Computed values

When Zn2SnO4 (P4122) with Ce on 6.25% of the Zn sites (1.5×10²¹ cm⁻³) (periodic array of neutral dopants, site beside 4 O, at the undoped r2SCAN lattice, site symmetry 2) is calculated with DFT-r2SCAN (remark: not checked against measurements), the mean nearest-neighbor distance of Ce is 2.213 Å, the shortest nearest-neighbor distance of Ce is 2.189 Å, the longest nearest-neighbor distance of Ce is 2.236 Å, the displacement of Ce from the lattice site is 0.05 Å, the magnetic moment per dopant is 1.03 μB and the mean nearest-neighbor distance of the replaced atom in the undoped host is 1.994 Å.